DFT results

the reaction Ti(N(CH3)2)2Cl2* + Si* → Ti(N(CH3)2)2Cl* + SiCl* on Si/Ti-terminated Ti5Si3(0001) by optB88-vdW//rev-vdW-DF2 (remark: the same calculation in rev-vdW-DF2 missed its lab check; the program warned about an electronic state; the barrier may be far too high, as the path may not begin at the reactant's lowest pose; only an estimate, as no saddle converged) → Ea relative to separately adsorbed reactants 0.96 eV